DFT results

hexagonal Ge2Bi2Te5 (P-3m1), neutral Li interstitial (Li_{i}), vs. pure elements, 36 atoms/cell by HSE06 (remark: doubtful: it includes the strain energy of another functional's geometry) => E_form -1.0 eV
GaAl2Sb3 (P2), neutral Ga vacancy defect (v_{Ga}), vs. pure elements, 24 atoms/cell by SCAN (remark: doubtful: it includes the strain energy of another functional's geometry) => E_form 2.7 eV
Na6CdGe2 (C2/m), neutral Ge vacancy defect (v_{Ge}), vs. pure elements, 36 atoms/cell by r2SCAN => E_form 1.5 eV
CaLaPd2As2 (P-3m1), neutral Pd vacancy defect (v_{Pd}), vs. pure elements, 24 atoms/cell by r2SCAN => E_form 1.1 eV
Hf2Pt9Ga (P4/mmm), neutral Pt vacancy defect (v_{Pt}) (site 2 of 4), vs. pure elements, 24 atoms/cell by MACE-MPA-0 (machine-learned potential) => E_form 2.0 eV
Zr2NiAl8 (P4/mmm), neutral Al vacancy defect (v_{Al}) (site 2 of 3), vs. pure elements, 33 atoms/cell by PBEsol => E_form 1.3 eV
HfTa3C4 (I4/mmm), neutral C vacancy defect (v_{C}) (next to 1 Hf and 5 Ta), vs. pure elements, 32 atoms/cell by r2SCAN => E_form 1.1 eV
ZrTiV2Si8 (P1), neutral N interstitial (N_{i}), vs. pure elements, 36 atoms/cell by PBEsol => E_form 0.3 eV
Hf3SnN2 (P6_3/mmc), neutral Sn-on-Hf antisite defect (Sn_{Hf}) (6-fold site), vs. pure elements, 36 atoms/cell by HSE06 (remark: doubtful: it includes the strain energy of another functional's geometry) => E_form 7.1 eV
InGaB2N4 (I-42m), neutral Ga-on-In antisite, 72-atom cell, from the pure elements by HSE06 => E_form -2.5 eV
Al4CN2O (I-42m), neutral N vacancy, 40-atom cell, from the pure elements by LDA (remark: doubtful: it includes the strain energy of another functional's geometry) => E_form 6.0 eV
In5AlN6 (P3m1), neutral In vacancy defect (v_{In}) (site 4 of 5), vs. pure elements, 36 atoms/cell by LDA (remark: doubtful: it includes the strain energy of another functional's geometry) => E_form 6.8 eV
La6ZrO12 (R-3), neutral Zr-on-La antisite defect (Zr_{La}), vs. pure elements, 38 atoms/cell by vdW-DF2 (remark: doubtful: it includes the strain energy of another functional's geometry) => E_form -2.5 eV
SrNi2As2O8 (R-3), neutral Ni vacancy, 52-atom cell, from the pure elements by r2SCAN+rVV10 (remark: doubtful: it includes the strain energy of another functional's geometry) => E_form 4.3 eV
InGa6N7 (R3), neutral N interstitial, 28-atom cell, from the pure elements by PBEsol => E_form 4.2 eV
ScPtNiSn (F-43m), neutral Ni-on-Sn antisite defect (Ni_{Sn}), vs. pure elements, 32 atoms/cell by BEEF-vdW (remark: doubtful: it includes the strain energy of another functional's geometry) => E_form 0.8 eV